First-principles data

Within LDA, a neutral Y antisite on the Ir site (YIr) in Y2IrRh in P4/mmm (supercell of 32 atoms) is found to have a D(E) averaged from about 0.4 eV below to about 0.4 eV above E_F of 0.524 states/eV per atom.
Within HSE06, ScRu2P2 in I4/mmm is found to have a D(E) averaged from about 0.4 eV below to about 0.4 eV above E_F of 0.269 states/eV per atom.
Within r²SCAN+rVV10, Mn substituting for Pd (6-fold site) in Pd16Se7 in I-43m (1 in 32) is found to have a D(E) averaged from about 0.4 eV below to about 0.4 eV above E_F of 0.523 states/eV per atom, a spin polarisation of the electronic states near the Fermi level of 1.39 %, a total spin moment m_s of the cell of 4.844 Bohr magnetons and a largest atomic spin magnetic moment of 4.361 Bohr magnetons.
Within r2SCAN, Ni3Si in Pm-3m is found to have a D(E) averaged from about 0.4 eV below to about 0.4 eV above E_F of 0.603 states/eV per atom.
A neutral vacancy on the Se sublattice (VSe) in Sc2SeS in P6_3/mmc (supercell of 32 atoms) was studied in PBEsol (remark: doubtful: the average over energy may be far from the value at the Fermi level itself, and can even change the other way), where its D(E) averaged from about 0.4 eV below to about 0.4 eV above E_F equals 0.424 states/eV per atom.
Within LDA, Pd-site Ni (NiPd) in a sheet of FePd2O6 (1/8 substitution) is found to have a D(E) averaged from about 0.4 eV below to about 0.4 eV above E_F of 0.425 states/eV per atom, a spin polarisation of the electronic states near the Fermi level of -95.51 %, a total spin moment m_s of the cell of 8 Bohr magnetons and a largest atomic spin magnetic moment of 1.687 Bohr magnetons.
Y-site Gd (GdY) in YSc2Pd4In in R-3m (1/4 substitution) was studied in PBEsol, where its D(E) averaged from about 0.4 eV below to about 0.4 eV above E_F equals 0.595 states/eV per atom, its spin polarisation of the electronic states near the Fermi level equals -0.31 %, its total spin moment m_s of the cell equals 7.246 Bohr magnetons and its largest atomic spin magnetic moment equals 6.991 Bohr magnetons.
Ta2Co3Al3 in P-4m2 was studied in r2SCAN, where its D(E) averaged from about 0.4 eV below to about 0.4 eV above E_F equals 0.645 states/eV per atom, its spin polarisation of the electronic states near the Fermi level equals -24.09 % and its largest atomic spin magnetic moment equals 1.588 Bohr magnetons.
Within r²SCAN-L, N-site O (ON) (next to 3 Hf and 3 Sc) in Sc5Hf3N8 in R-3m (1/16 substitution) is found to have a D(E) averaged from about 0.4 eV below to about 0.4 eV above E_F of 0.229 states/eV per atom.
Within rVV10, S-site O (OS) (site 2 of 4) in Hf4S4SeTe3 in P3m1 (1/12 substitution) is found to have a D(E) averaged from about 0.4 eV below to about 0.4 eV above E_F of 0.292 states/eV per atom.
IrPt3Sb8 in R-3 was studied in r2SCAN, where its D(E) averaged from about 0.4 eV below to about 0.4 eV above E_F equals 0.374 states/eV per atom.
A neutral vacancy on the Sr sublattice (VSr) in SrFe2P4 in I4/mmm (supercell of 28 atoms) was studied in r2SCAN, where its D(E) averaged from about 0.4 eV below to about 0.4 eV above E_F equals 0.534 states/eV per atom.